Calculated properties

Crystal	Symmetry	Case	Functional	Remark	Result	measured
the reaction Ti(N(CH3)2)(NH2)(Cp)* → Ti(N(CH3)2)Cp(NH)* + H* on N/Ti-terminated TiN(100)	-	-	rev-vdW-DF2	this method missed its lab check	activation barrier from the adsorbed reactant 0.93 eV	-
cubic copper (Cu)	Fm-3m, cubic	cleavage fracture on a (111) plane decorated with Mn_Cu substitutional defects, Γ_Mn = 4.52 nm⁻² (1 per 4 primitive 2D cells), cell charge q = 0, cleaved between atomic planes spaced by 2.06 Å	RPBE on rescaled r2SCAN geometries	not checked against measurements	relaxed work of separation (both faces together) 2.22 J/m²	-
tetragonal diplatinum silicide (Pt2Si)	I4/mmm, tetragonal	(001) face, outer planes as cut: Pt2/Si/Pt2/Si at depths of 0.0/1.5/3.0/4.5 Å, axes: 4.0 × 4.0 × 6.0 Å	r2SCAN+rVV10//rev-vdW-DF2	not checked against measurements	work function 5.63 eV	Pt2Si (I4/mmm): work function 5.6 eV (approximate mid-value of reported values)
t-Hf0.5Zr0.5O2 (P42/nmc)	-	on a (001) polar-phase template at -2% epitaxial strain, in its own energetically favored orientation, one Hf16Zr16O64 quasirandom configuration	HSE06 on r2SCAN+rVV10 geometries	not checked against measurements	highest filled level relative to the polar Pca21 film's (aligned at the anions) -0.12 eV; lowest empty level relative to the polar Pca21 film's (aligned at the anions) 0.00 eV	-
the first intermediate in the aqueous cleavage of the Si-N bond of Si(NH2)2F-NHSiH3 (a cluster model of silicon nitride) by H2SO4	-	3 further explicit waters, etchant at 1 mol/L, its parts already together, associative path; at this point: adduct	B3LYP-D4/C-PCM	-	Si-N distance (bond to the leaving group) 1.707 Å; Si-O distance (new bond) 1.882 Å; angle between the new bond and the bond to the leaving group 90 degrees	-
free-standing Hf0.5Zr0.5O2 slab (parent phase: monoclinic P21/c, orientation: (011), cation layers: 8)	-	cations ordered in alternating Hf and Zr planes, 4 H2O per surface, in-plane cell area 38 Å²	r2SCAN+rVV10	not checked against measurements; some molecules are loosely bound and turn easily; sensitive to the arrangement of H	effective coordination number in cation layer 1 (counted from the face with the higher vacuum level) 6.6; effective coordination number in cation layer 2 (counted from the face with the higher vacuum level) 6.7; effective coordination number in cation layer 3 (counted from the face with the higher vacuum level) 6.7; effective coordination number in cation layer 4 (counted from the face with the higher vacuum level) 6.7; effective coordination number in cation layer 5 (counted from the face with the higher vacuum level) 6.7; effective coordination number in cation layer 6 (counted from the face with the higher vacuum level) 6.7	-
amorphous InGaZnO4 (a-InGaZnO4)	-	Ga atom (bonded to 4 O at 1.84 to 1.87 Å) (the highest in coupling of 3 such), melt-quench model no. 8, without defects	HSE06 on r2SCAN geometries	such values missed their lab check; a learned potential made the glass	quadrupole coupling C_Q of ⁷¹Ga 11.5 MHz	-
Si-terminated tetragonal MoSi2(112) with one Mo atom 1.1 Å below the surface replaced by As	-	As displaced from the lattice site after relaxation	RPBE on rescaled rev-vdW-DF2 geometries	the same calculation in rev-vdW-DF2 missed its lab check on pure metals; metastable, as the impurity lies lower away from the site	substitution energy (As taken from gaseous AsH3 minus 3/2 H2, Mo returned to solid Mo) 1.94 eV; segregation energy (from the like site 5.0 Å deep, negative if this site is favored) -2.48 eV	-
reaction of HfF4 with Si2H6 to form Hf(SiH3)F3 and SiH3F in the gas phase	-	-	PBE0-D3(BJ)//ωB97X-D3(BJ)	not checked against measurements	activation enthalpy at 298 K (from separated reactants, singlet path) 132.0 kJ/mol	-
cuprite (copper(I) oxide)	-	Cl at the O position (Cl_{O}), charge +1, atom: Cu with 1 O at 1.83 Å and 1 Cl at 2.13 Å, 2.1 Å from the defect	r2SCAN ΔSCF	such values missed their lab check, which had only other elements	core-level Cu 2p binding-energy shift (relative to the perfect crystal) 1.11 eV; initial-state part of the Cu 2p shift (relative to the perfect crystal) 0.89 eV; final-state (screening) part of the Cu 2p shift (relative to the perfect crystal) 0.22 eV	-
amorphous Al2O3 surface bearing 7.2 OH groups per nm²	-	reaction [C2H5O]* + MoF6 → F* + [C2H5O]MoF5 at a full inhibitor layer of ethanol (bound by EtOH + OH* → C2H5O* + H2O; 5.4 per nm²), less one molecule per cell,, surface cell area 1.11 nm²	optB88-vdW//r2SCAN+rVV10	not checked against measurements; from a constrained structure, not a true saddle; one patch of a glass that a learned potential made; the slab has a lower form	transition-state energy (relative to the separated reactants) -0.58 eV; activation barrier (from the adsorbed state) 0.39 eV	-
hydroxylated monoclinic HfO2(-111), with 2.3 terminal OH and 2.3 bridging OH per nm²	-	surface O atom (bonded to 3 Hf, and to Si of the adsorbate; 1.2 Å below the adsorbate-free surface's top heavy atom) beside reacted SiH3Cl (split into SiH3 (on Hf and O) and Cl (on Hf)), coverage 0.76 per nm²	HSE06 ΔSCF on r2SCAN+rVV10 geometries	its lab check passed, but had no case like this; other products may be lower	core-level O 1s binding energy (from the vacuum level of the adsorbate-free surface, calibrated to one measured line) 535.75 eV; core-level O 1s binding-energy shift (relative to the substrate's own line) 0.56 eV	-
clean (0001) facet of Ru	-	reaction Hf(NMe2)4 → Hf(NMe2)3* + NMe2* (Hf(NMe2)4 = tetrakis(dimethylamido)hafnium) at a full inhibitor layer of C6H6 (bound by C6H6 → C6H6*; 2.5 per nm²), surface cell area 1.57 nm²	rev-vdW-DF2//r2SCAN+rVV10	not checked against measurements; from a constrained structure, not a true saddle; includes a rearrangement of the surface; the inhibitors move aside, over an unknown barrier	transition-state energy (relative to the separated reactants) 1.13 eV; activation barrier (from the adsorbed state) 1.82 eV; shift of the transition-state energy by the inhibitor (inhibited less uninhibited surface, each at its best site) 3.69 eV	-
otherwise H-covered Ge(110)	-	reaction SbH3(g) → SbH2* + H* (dissociative adsorption) at two bonded surface atoms (bare Ge and bare Ge), 1.36 nm² cell	RPBE//r2SCAN+rVV10	not checked against measurements	adsorption energy before reaction (negative if bound) 0.00 eV; reaction energy (from the separated reactants to the product) -1.17 eV	-
gas-phase electron-impact dissociative ionization IrCl3(NH2) + e⁻ → Cl⁺ + IrCl2(NH2) + 2e⁻	-	-	PBE0-D3(BJ)//ωB97X-D3(BJ)	not checked against measurements	thermochemical threshold energy at 0 K 15.43 eV	-
isolated neutral Kr–Xe atom pair	-	lowest electronic state found, relative to the separated-atom limit	scalar-relativistic ωB97M-V	the same calculation in r2SCAN missed its lab check on noble gases' repulsion below 80 eV	interaction energy (1.3 Å apart) 92.43 eV; interaction energy (1.4 Å apart) 66.71 eV; interaction energy (1.5 Å apart) 48.98 eV; interaction energy (1.6 Å apart) 36.70 eV; interaction energy (1.8 Å apart) 21.28 eV; interaction energy (2 Å apart) 12.27 eV	-
Si-C bond breaking by the HF/H3O⁺ pair in the water-solvated SiF3-CH3 cluster model of a low-dielectric-constant organosilicate	-	1 M pre-complexed etchant, +3 explicit H2O, associative route	ωB97M-V/SMD//B3LYP-D4	this method missed its lab check	electronic energy of the reactant complex relative to the separated reactants -16.2 kJ/mol; electronic energy of the first transition state relative to the separated reactants (Si-F forms) -11.7 kJ/mol; electronic energy of the intermediate relative to the separated reactants (adduct) -21.7 kJ/mol; electronic energy of the second transition state relative to the separated reactants (Si-O forms, Si-C breaks and H transfer) 90.8 kJ/mol; electronic energy of the product complex relative to the separated reactants -110.0 kJ/mol	-
β-silicon nitride	P63/m, hexagonal	Ge at the Si position next to a N vacancy (Ge_{Si}–V_{N}), N site with Si coordination number 3 and average bond distance 1.73 Å, supercell moment 0 μB for charge +1, 1 μB for charge 0, metastable atomic arrangement for charge +1	DD-r2SCAN	such values missed their lab check	relaxation energy (charge +1, from the geometry of charge 0) 1.02 eV; Huang Rhys factor (charge +1, from the geometry of charge 0) 25; effective phonon energy (charge +1, along the +1/0 configuration coordinate) 35 meV; relaxation energy (charge 0, from the geometry of charge +1) 1.19 eV; Huang Rhys factor (charge 0, from the geometry of charge +1) 26; effective phonon energy (charge 0, along the +1/0 configuration coordinate) 41 meV	-
(101) surface of α-cristobalite SiO2 bearing 2.4 trimethylsiloxy and 2.4 OH groups per nm²	-	etch step (*O)Si(CH3)3 + HF(g) → (*O)SiF(CH3)2 + CH4(g) (HF replacing CH3), 1.63 nm² supercell	r2SCAN+rVV10	this method missed its lab check on barriers	activation barrier (from the adsorbed state) 1.60 eV; transition-state energy (relative to the separated reactants) 1.19 eV; reverse barrier (from the adsorbed products) 3.16 eV	-
Al(110) slab, initially bare, with N surface coverage of 8.9 atoms per square nanometre	-	0.90 nm² supercell	RPBE//r2SCAN+rVV10	a rebuilt layer, which a real surface needn't reach; r2SCAN+rVV10 missed its lab check on level shifts	work function 3.26 eV; change in work function from the unmodified surface -0.77 eV	-
substrate-free cubic CeO2 film (Fm-3m fluorite phase, (110) orientation, 8 cation layers)	-	without adsorbed species	r2SCAN+rVV10	this method missed its lab check	change from the bulk in the spacing between cation layers 1 and 2 (counted from the surface, mean of both faces) -13.5 %; change from the bulk in the spacing between cation layers 2 and 3 (counted from the surface, mean of both faces) 6.9 %; change from the bulk in the spacing between cation layers 3 and 4 (counted from the surface, mean of both faces) -3.3 %; change from the bulk in the spacing between cation layers 4 and 5 (counted from the surface, mean of both faces) 2.5 %	-
(110) face of silicon capped with hydrogen atoms	-	neutral S atom on Si's site, 1.25 nm² supercell	r2SCAN+rVV10	includes a rearrangement of the surface	mean length of the S atom's bonds to the host (in the top atomic layer) 2.30 Å	-
uncovered (110) face of tungsten	-	reacted InMe3 (split into CH3In (on W) and 2 × CH3 (on W)), coverage = 0.88/nm2	r2SCAN on r2SCAN+rVV10 geometries	other products may be lower	work function with the adsorbate 4.32 eV	-
gas-phase dissociative ionization e⁻ + AlH2(SMe) → AlH2 + SMe⁺ + 2 e⁻	-	-	B2GP-PLYP-D3(BJ)//ωB97X-D3(BJ)	not checked against measurements	thermochemical threshold energy at 0 K 12.98 eV	-